Computed values

r²SCAN run on Sr2Zn2Al in Immm, no. 71 finished: ΔHf = -0.26 eV per atom
revTPSS run on CoRu3 in P63/mmc, no. 194 finished: ΔHf = 0.07 eV per atom
r²SCAN run on Y2RhSi2 in C2/m, no. 12 finished: ΔHf = -1.03 eV per atom
r²SCAN run on Sr2FeO4 in I4/mmm, no. 139 finished: ΔHf = -2.53 eV per atom
r²SCAN run on AgHg2InS4 in Pmn21 finished: ΔHf = -0.39 eV per atom
HSE06 run on Cu3NbTe2Se2 in Cmm2 finished: ΔHf = -0.55 eV per atom
r²SCAN run on Ho2AgO4 in Cmce finished: ΔHf = -2.84 eV per atom
r²SCAN run on HfNb2C2 in R-3m finished: ΔHf = -0.78 eV per atom
r2SCAN+rVV10 run on PtTeCl2 in P-1, no. 2 finished: ΔHf = -0.64 eV per atom
r2SCAN+rVV10 run on Ba2SrThTe7 in Imm2, no. 44 finished: ΔHf = -1.52 eV per atom
r²SCAN run on Rh3CuAl2 in P-3m1, no. 164 finished: ΔHf = -0.81 eV per atom
r2SCAN+rVV10 run on Sc2TaCo3 in Cmmm finished: ΔHf = -0.30 eV per atom